First-principles data

Formula; Space group; Case; Method; Result
NbNiSe5; Cmcm; -; r2SCAN+rVV10; bulk resistivity times mean free path along the axis where the product is largest 320 ×10⁻¹⁶ Ω m²
C16H11CdIN2O; P-1; -; r2SCAN+rVV10; enthalpy of formation -0.07 eV per atom
AmBrCl; Pnma; -; r2SCAN+rVV10; "magnitude of e²qQ/h at the Cl site 5.21 MHz; highest-frequency Cl NQR line 2.61 MHz"
HNaO8P2Zn2; P-1; -; hybrid DFT (HSE06); theoretical Eg 6.06 eV
NbPdPt; Pmmm; -; DFT (r2SCAN); "unscreened plasma energy of the conduction electrons 6.06 eV; smallest principal Drude plasma energy ħω_p 3.94 eV; energy of the lowest-lying plasmon 11.62 eV; fraction of incident sunlight absorbed by an opaque specimen 40 %; luminous transmittance T_lum for a 10 nm thin film 19 %; bandwidth of hyperbolic dispersion 0.00 eV"
NbTiZr2; Fm-3m; -; DFT (r2SCAN); enthalpy of formation 0.08 eV per atom
Cu4Ge4Mg3; Immm; -; DFT (r2SCAN); cell volume per atom 16.0 Å³ per atom
IrLiPt2; Cmmm; 193Ir Mössbauer resonance; DFT (r2SCAN); Ir isomer shift δ (vs. Ir metal) 0.14 mm/s
NpO6Ra2Sc; Fm-3m; -; r2SCAN+U; net magnetic moment μ 0.00 μ_B/atom
Ag6Ba2In; P-3m1; -; DFT (r2SCAN); "In 5p orbital occupancy per atom 2.9; mean energy of the filled indium 5p states measured from the Fermi level -1.84 eV"
Cu3La8O16; P1; -; DFT (r2SCAN); "O 2p orbital occupancy per atom 4.8; O 2p-band center vs. VBM (occupied states) -2.66 eV"
Mn3Fe4V6O24; P-1; -; r2SCAN+U; "O 2p orbital occupancy per atom 4.9; O 2p-band center vs. VBM (occupied states) -3.61 eV"
Co2Nb3Si; Fd-3m; -; DFT (r2SCAN); compression modulus 203 GPa
Br5C2La4; Immm; -; r2SCAN+rVV10; "G 18.8 GPa; tensile modulus 48.3 GPa; Poisson's coefficient ν 0.28; ρ_calc 5.43 g/cm3; bulk modulus (K) 36.8 GPa; universal anisotropy index (5G_V/GR + KV/KR − 6) 2.5"
ZrTa5; Cmmm; -; DFT (r2SCAN); "EFG Vzz (Zr) 3.70 ×10²¹ V/m²; asymmetry parameter η of the Zr EFG tensor 0.80; magnitude of e²qQ/h at the Zr site 15.8 MHz; highest-frequency Zr NQR line 4.31 MHz"
trigonal zirconium(IV) molybdate; P-31c; -; r2SCAN + SOC; "valence-band spin splitting 0.00 meV; α (VB spin splitting) 0.00 eV Å; energy separation of the spin-split conduction bands 0.00 meV; CB spin-splitting coefficient α 0.00 eV Å"